LDA predicts that ordered Mo0.5W0.5GeSi (space group Amm2) (1/1 superlattice) has a crystal density of 9.573 g/cm³, a mean NN distance of 2.612 Å, a unit-cell edge length a of 4.577 Å, a b of 4.580 Å, a c of 7.963 Å and a mean interatomic distance between tungsten and its 10 nearest neighbouring atoms of 2.644 Å.
PET-OMat-S (machine-learned potential) predicts that Zn2Hg2Cd2Se3S3 (space group Pc) (2/2 superlattice) has a G_VRH of 18.33 GPa and a Young's modulus (Voigt–Reuss–Hill average) of 48.98 GPa.